ωB97M-V//ωB97X-D3(BJ) gives gaseous MoOFCl (name: chlorofluorooxomolybdenum) (remark: the singlet is spin-contaminated, so the true gap is probably about twice this) a relative electronic energy of the singlet (triplet = 0) of 0.27 eV.
r2SCAN on r2SCAN+rVV10 geometries predicts that a Hf atom (in C11H13Hf; bonded to H and 11 C, and to 2 Ru of the surface) of reacted HfCp2Me2 (split into C11H13Hf (on Ru) and CH3 (on Ru)) on bare Ru(0001) (coverage 0.99 per nm²) (remark: other products may be lower) has a ground-state QTAIM charge of Hf of 1.84 e, an atoms-in-molecules (AIM) charge on Hf with the core vacancy present and its charge counted of 1.50 e and a core-hole-induced increase in the adsorbate's Bader electron count (overestimates CT) of 1.13.